Within PET-OMat-S (machine-learned potential), AlPtCo₂ in Pmmm, orthorhombic is found to have a volume per atom of 12.8 A^3/atom.
BaCaS₂ in R3̄m, rhombohedral was studied in SevenNet-0+D3(BJ) (machine-learned potential), where its volume per atom equals 27.2 A^3/atom.